{"compound": "LuIn3", "space_group": "Pm-3m, #221", "system": "under biaxial strain of -1.2% in the (001) plane", "method": "DFT (LDA)", "near-Fermi-level density of states (DOS, window half-width ≈ 0.2 eV) [states/eV per atom]": 0.415}
{"compound": "CaCl2", "system": "sheet, +1.5% uniaxial strain in its plane, at right angles to a shortest lattice vector", "method": "DFT-PBEsol", "elastic strain energy [meV/atom]": 0.792, "2D uniaxial stress σ (positive in tension) [N/m]": 0.363}
{"compound": "BaSrTi2O6", "space_group": "Cm", "method": "DFT-PBEsol", "unit-cell edge length a [Å]": 5.581, "unit cell dimension b [Å]": 5.573, "unit-cell edge length c [Å]": 7.877, "ρ [g cm⁻³]": 5.649, "nearest-neighbor distance averaged over all atoms [Å]": 2.060, "β angle of the conventional unit cell [°]": 90.11}
{"compound": "Ta5MoC6", "space_group": "C2/m, #12", "system": "external pressure of 5 GPa", "method": "DFT (LDA)", "near-Fermi-level density of states (DOS, window half-width ≈ 0.4 eV) [states/eV per atom]": 0.333}
{"compound": "CrZrCN", "space_group": "R3m", "system": "on the lattice of CrTiCN", "method": "DFT-PBE", "magnetization M [Bohr magnetons per atom]": 0.42}
{"compound": "AlB5P6", "space_group": "Pm, #6", "method": "rev-vdW-DF2", "formation energy per atom [eV per atom]": -0.31}
{"compound": "Na2Zn3Te4", "space_group": "P-43m", "method": "DFT (LDA)", "effective mass of electrons [m_e]": 0.09}
{"compound": "h-BN", "system": "under biaxial strain of -3% in the (0001) plane, other dimensions fixed", "method": "HSE06@PBE", "calculated VBM–CBM gap [eV]": 5.09, "experimental value": "unstrained BN (hexagonal (α-BN), P63/mmc): band gap 6.0 eV (approximate)"}
{"compound": "Ag8SnSe6", "space_group": "Pmn21", "system": "+3.6% shear strain between [010] and [001]", "method": "DFT-PBE", "elastic strain energy [meV/atom]": 0.788, "τ [GPa]": 0.319}
{"compound": "NbTi3Si8", "space_group": "Pmm2, #25", "system": "+2% [100] uniaxial strain", "method": "rSCAN", "remark": "doubtful: the average over energy may be far from the value at the Fermi level itself, and can even change the other way", "near-Fermi-level density of states (DOS, window half-width ≈ 0.4 eV) [states/eV per atom]": 0.311}
{"compound": "W3MoSe4Te4", "space_group": "Pmm2, #25", "system": "+1% [001] uniaxial strain", "method": "PBE0@PBE", "calculated direct gap Eg,dir [eV]": 1.897}
{"compound": "Sr3Ru2SnO9", "space_group": "Cmmm, #65", "system": "under biaxial strain of +0.75% in the (001) plane", "method": "DFT-PBEsol", "near-Fermi-level density of states (DOS, window half-width ≈ 0.4 eV) [states/eV per atom]": 0.367, "spin polarization around the Fermi energy [%]": -12.05, "maximum site-projected spin moment [μB]": 1.309}
{"compound": "Sr2TiNbO6", "space_group": "P4/mmm, #123", "method": "DFT-PBE", "near-Fermi-level density of states (DOS, window half-width ≈ 0.2 eV) [states/eV per atom]": 0.210, "modulus of rigidity (Hill average) [GPa]": 98.72, "Hill Young's modulus EH [GPa]": 248.3, "stiffness matrix element C11 [GPa]": 337.1, "stiffness matrix element C12 [GPa]": 90.18, "stiffness matrix element C13 [GPa]": 88.70}
{"compound": "Sn2ZrTiO6", "space_group": "Amm2", "method": "MACE-MPA-0+D3(BJ) (machine-learned potential)", "remark": "doubtful: it relaxed to a cell whose proportions differ from the given one's by over 8%", "average volume per atom [Å^3/atom]": 14.1}
{"compound": "B2NP", "space_group": "R3m, #160", "system": "under biaxial strain of -0.8% in the (0001) plane", "method": "DFT (LDA)", "remark": "without LO-TO splitting", "highest optical phonon frequency at Γ [1/cm]": 1005}
{"compound": "K2Te", "space_group": "P63/mmc", "method": "GW (G₀W₀@PBE)", "calculated VBM–CBM gap [eV]": 3.00}
{"compound": "Sb4FeAl7O18", "space_group": "P2, #3", "method": "DFT-r2SCAN", "magnetization M [Bohr magnetons per atom]": 0.17}
{"compound": "HfW2N3", "space_group": "P-3m1", "method": "DFT-PBE", "formation energy per atom [eV per atom]": -0.42}
{"compound": "Mo2S3Se", "space_group": "P3m1, #156", "method": "PBE+D3(BJ)", "unit-cell edge length a [Å]": 3.179, "unit-cell edge length c [Å]": 12.23, "ρ [g cm⁻³]": 5.693, "nearest-neighbor distance averaged over all atoms [Å]": 2.421, "d_min(Mo–first shell) [Å]": 2.397, "maximum distance from Mo to its first-shell neighbors [Å]": 2.518}
{"compound": "SrMg2Bi2", "space_group": "P-3m1, #164", "method": "HSE06@PBE", "calculated direct gap Eg,dir [eV]": 1.034}
{"compound": "MgZn3SSe3", "space_group": "Pm, #6", "method": "DFT-r2SCAN", "unit-cell edge length a [Å]": 8.018, "unit cell dimension b [Å]": 4.007, "unit-cell edge length c [Å]": 11.31, "ρ [g cm⁻³]": 4.472, "nearest-neighbor distance averaged over all atoms [Å]": 2.426, "β angle of the conventional unit cell [°]": 90.05}
{"compound": "HfSnSi2O8", "space_group": "I-4m2", "system": "-2% biaxial strain in the (110) plane", "method": "DFT-PBEsol", "unit-cell edge length a [Å]": 6.557, "unit-cell edge length c [Å]": 5.885, "ρ [g cm⁻³]": 6.325, "nearest-neighbor distance averaged over all atoms [Å]": 1.702, "d_min(Hf–first shell) [Å]": 2.096, "maximum distance from Hf to its first-shell neighbors [Å]": 2.212}
{"compound": "MgZn4O5", "space_group": "R-3m, #166", "method": "DFT-PBE", "remark": "doubtful", "one-third of the trace of the high-frequency dielectric tensor": 4.912, "static refractive index n(0) averaged over directions": 2.216}
{"compound": "Pt3NiAl4", "space_group": "R3, #146", "system": "under biaxial strain of -0.5% in the (0001) plane", "method": "EAM (force field)", "frequency of the lowest Γ-point optical mode (negative values denote imaginary frequencies) [1/cm]": 51.61}